Simulation summary

At the r²SCAN level, yttrium silicide (Y₂Si) (No. 63) shows an interband contribution to ε_2 at 3 eV of 11 and an interband contribution to ε_2 at 5 eV of 7.5.